DFT results

| crystal | symmetry | case | theory | remark | result |
|---|---|---|---|---|---|
| Cu7GaAl4 intermetallic | P-1, No. 2 | neutral antisite copper on the aluminum sublattice (next to 4 Al and 8 Cu), 24-atom simulation cell | r²SCAN | - | mean radial displacement of the defect's first coordination shell (positive outward) -0.018 angstrom; displacement d_max of the most displaced host atom 0.136 angstrom |
| TiVSn2S8 (titanium vanadium tin sulfide) | C2/m, No. 12 | neutral native titanium interstitial, pure-element reservoirs, 24-atom supercell | SevenNet-0 (machine-learned potential) | - | ΔEf -2.29 eV |
| Mn2Ga2Si (manganese gallium silicide) | P-3m1, No. 164 | - | GGA-PBEsol | without LO-TO splitting | maximum zone-center phonon frequency (no LO-TO splitting) 398 cm⁻¹ |
| Br6MgRbSb | P312, No. 149 | (11-20) surface plane, 14.1 Å thick film | SOGGA | - | ionization potential (IP) 6.60 eV |
| CHf3N3Zr3 | P1, No. 1 | neutral hafnium vacancy (site 3 of 3), pure-element reservoirs, 30-atom supercell | PET-OMAD-S (machine-learned potential) | - | ΔEf 2.82 eV |
| MgAl2B6 (magnesium aluminum boride) | P6/mmm, No. 191 | - | GGA-PBEsol | - | D(E) averaged from about 0.2 eV below to about 0.2 eV above EF 0.092 states/eV per atom |
| Pd2Se6Te | P-31m, No. 162 | (0001) surface plane, 14.5 Å thick film | MVS | - | work function Φ 5.44 eV |
| FePtPd6Ni8 intermetallic | Cmmm, No. 65 | - | r²SCAN | - | mean interatomic distance between iron and its 12 nearest neighbouring atoms 2.593 angstrom |
| Y2Co2Ga intermetallic | P4/mbm, No. 127 | neutral gallium vacancy, pure-element reservoirs, 30-atom supercell | GGA-PBEsol | doubtful: it relaxed to a cell whose proportions differ from the given one's by over 8% | ΔEf 2.47 eV |
| LiScNiSi (lithium scandium nickel silicide) | F-43m, No. 216 | neutral antisite lithium on the scandium sublattice, pure-element reservoirs, 32-atom supercell | vdW-DF2 | doubtful | ΔEf 0.91 eV |
| Rh | Fm-3m | Co substituting for Rh, 1 in 27 | vdW-DF-C09 | doubtful: it includes the strain energy of another functional's geometry | ΔE_sub 0.34 eV |
| Hf2Mn3Fe intermetallic | R-3m, No. 166 | neutral antisite manganese on the hafnium sublattice, pure-element reservoirs, 24-atom supercell | HSE06 | doubtful: it includes the strain energy of another functional's geometry | ΔEf 0.59 eV |
| BiSbSc2 | Pbcm, No. 57 | (0 1 0) surface plane, 10.8 Å thick film | r²SCAN | - | average distance from each atom to its closest neighbor 2.927 angstrom; distance between the top and bottom atomic planes of the slab 9.608 angstrom; smallest interatomic separation 2.888 angstrom |
| La3BiO3 (lanthanum bismuth oxide) | C2/m, No. 12 | hafnium on the lanthanum site (site 1 of 3), 1 out of 18 | TASK | - | M_tot per cell 1.001 μB; largest single-site spin moment (m_max) 0.077 μB |
| ordered Ga0.5Al0.5P0.25As0.75 | Amm2, No. 38 | - | HSE06 | - | computed widest gap in the density of states around EF 1.965 eV; computed E_gap (HOMO-LUMO) 1.965 eV |
| Ta3TiC3Si | Cm | (010) surface, 4.6 Å film | GGA-PBEsol | - | work function Φ 3.86 eV |
| AuZn5 intermetallic | P21/m, No. 11 | (0 1 0) surface plane, 16.0 Å thick film | AM05 | doubtful: it includes the strain energy of another functional's geometry | surface formation energy 1.55 J/m^2 |
| CsNiF3 (cesium nickel fluoride) | R3m, No. 160 | neutral nickel vacancy (site 2 of 2), pure-element reservoirs, 30-atom supercell | GGA-PBEsol | - | ΔEf 1.90 eV |
| MgAgF4 | P21/c | - | GGA-PBEsol | - | computed band gap Eg 0.00 eV |
| Ca2VIr3 | P63/mmc | (10-10) surface, 9.5 Å film | HSE06 | - | work function Φ 3.03 eV |
| Sr2TiRuO6 (strontium titanium ruthenium oxide) | P4/mmm, No. 123 | - | OFR2 | - | D(E) averaged from about 0.4 eV below to about 0.4 eV above EF 0.367 states/eV per atom |
| Sr2MgRhO6 (strontium magnesium rhodium oxide) | I4/m, No. 87 | (1 0 0) surface plane, 5.5 Å thick film | GGA-PBEsol | not the ground state; doubtful: the gap is so narrow that the bands may be crossed or inverted | computed band gap Eg 0.05 eV |
| Mg3NbIr4 intermetallic | P4/mmm, No. 123 | tin on the magnesium site (site 3 of 3), 1 out of 12 | MS1 | - | D(E) averaged from about 0.4 eV below to about 0.4 eV above EF 0.185 states/eV per atom |
| ordered Sn0.0625Ge0.75Si0.1875 | Pm, No. 6 | indium on the germanium site (site 12 of 12), 1 out of 24 | HSE06 | - | computed E_gap (HOMO-LUMO) 0.000 eV |